Simulation summary

an orthorhombic PaZr2(041) slab (Cmcm) was studied in r2SCAN+rVV10, where its surface energy per unit area equals 2.03 J/m². an orthorhombic Ge3Te4(100) slab (P212121) was studied in r2SCAN+rVV10, where its surface energy per unit area equals 0.22 J/m². a trigonal Ba6O14Ru3(10-11) slab (P3) was studied in DFT-r2SCAN, where its surface energy per unit area equals 0.51 J/m². a monoclinic Gd3O36SbTa12(110) slab (Cm) was studied in DFT-r2SCAN, where its surface energy per unit area equals 1.14 J/m². a tetragonal Nb3P(110) slab (P42/n) was studied in DFT-r2SCAN, where its surface energy per unit area equals 1.99 J/m². a monoclinic B4Co19Si8(11-2) slab (C2) was studied in DFT-r2SCAN, where its surface energy per unit area equals 2.31 J/m². a rhombohedral CoFe4Ga2(10-17) slab (R-3m) was studied in DFT-r2SCAN, where its surface energy per unit area equals 1.85 J/m². Within DFT-r2SCAN, a tetragonal Ir5Y6(001) slab (I4/mmm) is found to have a surface energy per unit area of 0.82 J/m².